crystal & symmetry & case & theory & remark & result \\
\hline
osbornite (titanium nitride) & - & Al$_\text{Ti}$ defect, site fraction 1/16 & PBEsol+DMFT & - & largest long-lived d-shell local moment in the paramagnetic state 0.102 μ_B; maximum instantaneous local moment of a d shell 1.444 μ_B \\
Ag$_5$Pt (110) & P4/mmm, no. 123 & t$_{film}$ = 8.0 Å & MACE-MPA-0 (machine-learned potential) & - & surface energy σ 0.95 J/m2 \\
MgCd2Sn2Se5 & R3m & (11-20) surface, 4.1 Å film & HSE06 hybrid DFT & - & electron affinity 3.22 eV \\
InPt$_2$Ti$_2$ (100) & P4/mbm, no. 127 & t$_{film}$ = 3.7 Å & HSEsol & doubtful: it includes the strain energy of another functional's geometry & surface energy σ 2.05 J/m2 \\
Ca$_4$GeTe$_5$ & I4/mmm, no. 139 & - & r2SCAN meta-GGA & - & refractive index n (λ = 193 nm) 1.693; extinction coefficient at 193 nm 1.994 \\
Ba$_4$SeTe$_3$ & Cmmm, no. 65 & - & PBEsol+D3(BJ) & - & calculated band gap 1.32 eV \\
ZrTiTa2Si8 & Pmm2 & Hf substituting for Ta (site 2 of 2), 1 in 8 & r2SCAN meta-GGA & - & substitution energy -0.86 eV \\
MnNb$_5$ & P4/mmm, no. 123 & neutral V$_\text{Mn}$ defect, cell size N$_{atoms}$ = 24 & r2SCAN+SOC & - & electronic density of states near the Fermi level (within about 0.4 eV) 1.048 states/eV per atom \\
FeZn2 & Cmcm & - & r2SCAN meta-GGA & - & net magnetization 0.85 μ_B/atom \\
AlGaSeS & P3m1, no. 156 & - & HSE06+D3(BJ) & - & calculated largest E$_g$ near the Fermi energy 2.083 eV; calculated HOMO-LUMO energy gap ΔE$_{HL}$ 2.083 eV \\
PtCo$_5$MoTa & Amm2, no. 38 & Nb$_\text{Ta}$ defect, site fraction 1/4 & DFT (PBEsol) & - & electronic density of states near the Fermi level (within about 0.4 eV) 0.872 states/eV per atom; spin polarisation near the Fermi level -6.90 %; total magnetic moment per cell 7.007 μ_B; largest single-site spin moment (m$_{max}$) 0.497 μ_B \\
NbTaZnN$_4$ & Imma, no. 74 & - & DFT (PBEsol) & - & density 7.993 g/cm^3; average nearest-neighbor distance 2.051 Å; cell parameter a 6.146 Å; b 6.148 Å; unit-cell edge length c 8.693 Å; mean nearest-neighbour (NN) distance of tantalum for a coordination number of 6 2.086 Å \\